Within r2SCAN meta-GGA, YSnSb4Te4 (space group R-3m) is found to have a net magnetization of 0.00 Bohr magnetons per atom.

Ta2N3 (space group P-4m2) was studied in r2SCAN-L, where its net magnetization equals 0.00 Bohr magnetons per atom.

Within r2SCAN meta-GGA, LuCuZnSe3 (space group R3m) is found to have a calculated minimum direct band gap of 1.63 eV.

Within r2SCAN meta-GGA, ordered Ba1.5Sr0.5Ge (space group P21/m) is found to have an E_form of -0.65 eV atom⁻¹.